Computed values

According to r2SCAN+rVV10, monoclinic RbSrBeCl5 (space group C2/c, no. 15) has a shortest Be–Cl bond length of 2.04 angstrom, a shortest Sr–Cl bond length of 2.74 angstrom and a shortest Rb–Cl bond length of 3.07 angstrom.

According to r2SCAN+U, monoclinic Ba3CeCr2O9 (space group C2, no. 5) has a shortest Cr–O bond length of 1.88 angstrom, a shortest Ce–O bond length of 2.20 angstrom and a shortest Ba–O bond length of 2.78 angstrom.

According to r2SCAN+rVV10, Rb3Ag3P2 (space group R-3m) has a shortest Ag–P bond length of 2.45 angstrom, a shortest Rb–P bond length of 3.35 angstrom and a NN Rb–Rb separation of 3.83 angstrom.

At the r2SCAN meta-GGA level, La3Mn2C6 (space group P63/m) shows a NN C–C separation of 1.35 angstrom, a shortest Mn–C bond length of 1.80 angstrom and a shortest La–C bond length of 2.60 angstrom.